[HISS] GaAs, Moᵢ, net spin moment: 2 μB for charge +2, 1 μB for charge +1 (remark: such values missed their lab check): emission FWHM at 0 K for electron capture in charge state +2 = 0.12 eV, emission FWHM at 0 K for hole capture in charge state +1 = 0.13 eV
[PBEsol (partly with r2SCAN force constants) + T-matrix] monoclinic ZrO₂ in P2₁/c, #14, Mg_Zr, charge state -2 (remark: not checked against measurements; the defect's scattering is probably a little low; a charged defect's resonance can depend on the cell's size; the host's anharmonic force constants fit less well than usual): minimum resonant phonon-scattering frequency, sharp or broad, from the phase shifts δ(ω) = 5.6 THz